First-principles data

formula	space group	system	theory	result
Sr2RuHfO6	I4/m	-	AM05	largest spin moment on one atom 1.017 μB
BaSnPCl	R3m	2D sheet, 2 layers	rev-vdW-DF2	mean distance to the nearest neighbour 2.906 Å; height between the outermost atoms 13.21 Å; mean spacing of the layers 8.104 Å